Computed values

crystal & system & method & remark & nearest-neighbour distance from the molecule's Hf to inhibitor H [angstrom] & height of the precursor Hf atom above the topmost heavy atom of the undisturbed layer [angstrom] & adsorbate net charge from Bader analysis [e] \\
\hline
bare Ru(0001) & tetrakis(dimethylamido)hafnium adsorbed on a full inhibitor layer of butylsilane (bound by SiH3(nBu) → SiC4H10* + H2; 6.3 per nm²), 1.57 nm² cell & r²SCAN+rVV10 & the reference layer relaxed to a lower form & 3.46 & 4.1 & 0.02 \\
clean W(110) & HfCl4 adsorbed on a full inhibitor layer of octylphosphonic acid (bound by OctPO3H2 → PC8H18O3* + ½ H2; 5.4 per nm²), 1.48 nm² cell & r²SCAN+rVV10 & - & 3.17 & 1.5 & -0.10 \\
clean Cu(111) & tetraisopropoxohafnium adsorbed on a full inhibitor layer of acetic acid (bound by AcOH → C2H3O2* + ½ H2; 6.7 per nm²), less one molecule per cell,, 1.48 nm² cell & r²SCAN+rVV10 & - & 3.29 & 3.3 & 0.01 \\